DFT results

formula	space group	functional	result
LiCd2MoF8	Cmmm	r2SCAN+U shifted to the HSE06 gap	refractive index at long wavelengths 1.56; electronic permittivity 2.44; refractive index at 589 nm 1.58; birefringence at long wavelengths 0.034; birefringence at 589 nm 0.036; Abbe number 52
Sr2Cu2US5 (strontium copper uranium sulfide)	C2/m	r2SCAN	site moments (U) 1.93 μB
La-Co-Ir-Au compound La5CoIrAu2	Cmc21	r2SCAN	states at Fermi level with spin-orbit coupling 0.78 per eV per atom
Sc4BCl6	Pbam	r2SCAN	resistivity times mean free path along worst axis 238 ×10⁻¹⁶ Ω m²
Pb2UO5 (lead uranium oxide)	C2/c	r2SCAN	mean Bader basin volume (Pb) 22.5 Å³; mean Bader basin volume (U) 14.4 Å³; mean Bader basin volume (O) 14.9 Å³
PbMnBr6 (lead manganese bromide)	P-31m	r2SCAN+U+rVV10 shifted to the HSE06 gap	refractive index at 589 nm (across c) 1.55; refractive index at 589 nm (along c) 1.94
TiCoGe (titanium cobalt germanide)	P-62m	r2SCAN	elastic constant (C11) 303 GPa; elastic constant (C12) 104 GPa; elastic constant (C13) 140 GPa; elastic constant (C33) 189 GPa; elastic constant (C44) 114 GPa
Mg6NiCoO8 (magnesium nickel cobalt oxide)	P4/mmm	r2SCAN+U	mean Bader charge (Mg) 1.75 e; mean Bader charge (Ni) 1.26 e; mean Bader charge (Co) 1.33 e; mean Bader charge (O) -1.63 e
LiIn2AsO6	R3	r2SCAN	distance to the next valence band 0.00 eV
Ni4SnSe8	F-43m	r2SCAN	electrons per atom (filled shells, Ni 3d) 8.6; band centre from the Fermi level (filled shells, Ni 3d) -2.69 eV; electrons per atom (filled shells, Sn 5s) 1.3; band centre from the Fermi level (filled shells, Sn 5s) -8.66 eV; electrons per atom (filled shells, Sn 5p) 2.1; electrons per atom (filled shells, Se 4p) 4.5
Y-Sc-Au-Sn compound YScAu2Sn2	Pm	r2SCAN	mean Bader charge (Y) 1.75 e; mean Bader charge (Sc) 1.65 e; mean Bader charge (Au) -1.60 e; mean Bader charge (Sn) -0.10 e
Rh-Nb-Sn compound Rh2NbSn	I4/mmm	r2SCAN	mean interband ε2 from 800 to 2500 nm 28
Na2BaPuCl8 (sodium barium plutonium chloride)	P2/m	r2SCAN+rVV10	electron mass (along a) 3.3 m_e
BaGe2Te4	I4/m	r2SCAN+rVV10	interband ε2 (3 eV) 10; interband ε2 (5 eV) 11
Sr2AgSn2	C2/m	r2SCAN	interband ε2 (3 eV) 12; interband ε2 (5 eV) 5.1
KCr2SnO8 (potassium chromium tin oxide)	P1	r2SCAN+U	net magnetic moment 0.00 μB/atom
Sc-Mn-Pd-Pt compound ScMnPdPt	F-43m	r2SCAN	absorption of a small sphere in water (400 to 700 nm) 26 μm²/μm³; absorption of a small sphere in water (700 to 1350 nm) 5.9 μm²/μm³
Cs2TlCrBr6 (cesium thallium chromium bromide)	Fm-3m	r2SCAN+U+rVV10	nearest neighbours (Cr–Br) 2.52 Å; nearest neighbours (Tl–Br) 3.07 Å; nearest neighbours (Cs–Br) 3.96 Å
Zn-In compound Zn8In	I4/mmm	r2SCAN	mean Bader charge (Zn) -0.01 e; mean Bader charge (In) 0.05 e
Sc4BiSb2 (scandium bismuth antimonide)	I-42d	r2SCAN	net magnetic moment 0.42 μB/atom
TeSe2	P-3m1	r2SCAN+rVV10	mean Bader basin volume (Te) 22.4 Å³; mean Bader basin volume (Se) 30.0 Å³
AlOsO4	I41md	r2SCAN	largest spin moment within a sphere 1.20 μB; mean spin splitting in the top 1 eV of filled states 0.206 eV; mean spin splitting in the bottom 1 eV of empty states 0.12 eV; best other order less best altermagnet 36 meV per magnetic atom
La-Rh-Cu compound La4RhCu	P21/m	r2SCAN	elastic constant (C11) 52.8 GPa; elastic constant (C12) 22.4 GPa; elastic constant (C13) 30.7 GPa; elastic constant (C22) 51.1 GPa; elastic constant (C23) 21.6 GPa; elastic constant (C33) 77.8 GPa
La-Cu-Ga-Al compound LaCuGaAl2	Imm2	r2SCAN	electrons per atom (filled shells, La 5d) 2.4; band centre from the Fermi level (filled shells, La 5d) -2.16 eV; electrons per atom (filled shells, La 4f) 0.1; band centre from the Fermi level (filled shells, La 4f) -1.67 eV; electrons per atom (filled shells, Cu 3d) 9.7; band centre from the Fermi level (filled shells, Cu 3d) -3.53 eV